Computed values

amorphous InGaZnO4, O atom (bonded to 2 In and 1 Ga; 3.07 Å from the defect) at an O vacancy holding one H (charge -1; as H on metal; the missing O was bonded to 3 In and 1 Ga; nearest metals Ga at 1.5 Å, Zn at 1.9 Å, Ga at 2.2 Å, Zn at 3.2 Å and Ga at 3.3 Å) by r2SCAN (remark: such values missed their lab check; a learned potential made the glass; metals trap two of the electrons, and in HSE06 such forms are almost never as stable as charge +1) → electric quadrupole coupling constant C_Q of the O-17 nucleus -5.44 MHz, electric field gradient asymmetry parameter 0.58